{"compound": "Ga2 Hf3 O2 Zr3", "space_group": "Cm", "method": "HSEsol+SOC", "remark": "doubtful: it includes the strain energy of another functional's geometry", "mixing enthalpy with respect to Cmcm Zr₃GaO and Cmcm Hf₃GaO [meV/atom]": 2.227}